r²SCAN+rVV10 predicts that a gain peak (mostly the O-H stretch of hydrogen-bonded OH bonded to Si) in the infrared difference spectrum (after less before, reacting groups only, field normal to the surface, 20 cm-1 line width) of the step Hf-O-H* + Ti(OMe)4 → Hf-O-Ti(OMe)3* + MeOH (earlier: HfCl4 binds at O-H and loses Cl as HCl, then H2O replaces the grafted group's Cl with OH, releasing HCl (three times)) on (101) surface of α-cristobalite SiO2 with 4.9 Q³ silanols/nm² (supercell cross-section 1.6 nm²) (remark: not checked against measurements; the product may have lower forms) has an IR intensity gain per cell, expressed as a single line of equal peak height of 390 km/mol.
r²SCAN+rVV10 predicts that a gain peak (mostly the Si-H stretch of SiH bonded to three Si) in the infrared difference spectrum (after less before, reacting groups only, field normal to the surface, 20 cm-1 line width) of the step GeH4(g) → GeH3* + H* (at two neighbouring top atoms (bare Si and bare Si)) on Si(111) with adsorbed H covering the rest of the surface (supercell cross-section 1.2 nm²) (remark: not checked against measurements; the product may have lower forms) has an IR intensity gain per cell, expressed as a single line of equal peak height of 13 km/mol.
r²SCAN+rVV10 predicts that a gain peak (mostly the antisymmetric C-H stretch of CH3 bonded to N; the higher in wavenumber of 2 such) in the infrared difference spectrum (after less before, reacting groups only, field normal to the surface, 20 cm-1 line width) of the step SiMe3(NMe2) → SiMe3* + NMe2* on bare InP(110) surface (supercell cross-section 1.5 nm²) (remark: not checked against measurements; the product may have lower forms) has an IR intensity gain per cell, expressed as a single line of equal peak height of 7.0 km/mol.
r²SCAN+rVV10 gives a gain peak (mostly the antisymmetric C-H stretch of CH3 bonded to N; the lower in wavenumber of 2 such) in the infrared difference spectrum (after less before, reacting groups only, field normal to the surface, 20 cm-1 line width) of the step SiMe3(NMe2) → SiMe3* + NMe2* on bare β-Si3N4(0001) (1.5 nm² cell) (remark: not checked against measurements; the product may have lower forms) an IR intensity gain per cell, expressed as a single line of equal peak height of 6.0 km/mol.
r²SCAN+rVV10 predicts that a gain peak (mostly the umbrella of CH3 bonded to Si; the lower in wavenumber of 2 such) in the infrared difference spectrum (after less before, reacting groups only, field normal to the surface, 20 cm-1 line width) of the step SiMe3Cl → SiMe3* + Cl* on bare α-Al2O3(0001) (1.4 nm² cell) (remark: not checked against measurements; other bonds also changed, which the equation doesn't show; the product may have lower forms) has an IR intensity gain per cell, expressed as a single line of equal peak height of 12 km/mol.